Calculated properties

crystal; system; functional; remark; ¹⁷O QCC (C_Q) [MHz]
amorphous In-Ga-Zn oxide (In:Ga:Zn = 2:2:1); O atom (bonded to 2 Ga and 1 Zn at 1.84 to 2.02 Å), defect-free, quenched sample 3; LAK on r2SCAN geometries; "such values missed their lab check; a learned potential made the glass"; 4.95